Computed values

With HSE12s, we obtain for a neutral C monovacancy (V_C) in C1 Cr2 Hf4 N5 (No. 164) (supercell of 48 atoms) a total spin moment per cell of 22.23 Bohr magnetons and a maximum local spin moment of 2.724 Bohr magnetons.
Calculations on Ir2 P2 Y1 (No. 129) with PET-MAD-S 1.6 (machine-learned potential) yield an atomic volume of 16.0 Å³ per atom.
With HSEsol, we obtain for Ta substituting for Zr in NaZr2AsTe2 (R-3m) (1 in 8) a DOS near EF (about ±0.4 eV) of 0.214 states/eV per atom.
With PBEsol, we obtain for a substitutional Sb impurity at the Sn site (Sb_Sn) (next to 2 Si and 2 Sn) in ordered Si0.5Sn0.5 (No. 1) (1/16 substitution) an energy of substitution of 0.37 eV.
With r2SCAN, we obtain for a neutral In monovacancy (V_In) (site 1 of 3) in ordered In1.5Al1.5N2As (No. 8) (supercell of 36 atoms) a max. displacement of host atoms of 0.656 Å.
With HISS, we obtain for a neutral native Ta interstitial (Ta_i) in S3 Se5 Ta1 W3 (No. 8) (supercell of 24 atoms) (remark: doubtful: the cells may differ in a second way, such as a distortion that only some of them made, so their differences needn't come from the stated change) a DOS near EF (about ±0.4 eV) of 0.172 states/eV per atom.
Calculations on a neutral C interstitial in Sr2AgGe2 (C2/m) (30-atom cell, from the pure elements) with HSE06 (remark: doubtful: it includes the strain energy of another functional's geometry) yield a ΔEf of 2.25 eV.
With HSE06+D3(BJ), we obtain for CuAs2Se (P3m1) a DOS near EF (about ±0.4 eV) of 0.396 states/eV per atom.
Calculations on a neutral F monovacancy (V_F) (6-fold site) in Cs2 F5 Mo1 (No. 123) (supercell of 32 atoms) with r2SCAN (remark: doubtful) yield a total spin moment per cell of 0.997 Bohr magnetons and a maximum local spin moment of 2.533 Bohr magnetons.
Calculations on a Ru1 Ti1 V2(1 1 0) slab (No. 216) (film thickness 8.5 Å) with HSE06 yield a computed E_gap of 0.00 eV.
Calculations on a substitutional Hf impurity at the Mo site (Hf_Mo) (site 2 of 2) in ordered W0.2Mo0.8Rh (No. 123) (25% Hf doping) with r2SCAN yield a DOS near EF (about ±0.4 eV) of 0.651 states/eV per atom.
With r2SCAN, we obtain for a N1 Nb3 Si1(1 1 0) slab (No. 63) (film thickness 9.4 Å) a computed E_gap of 0.00 eV.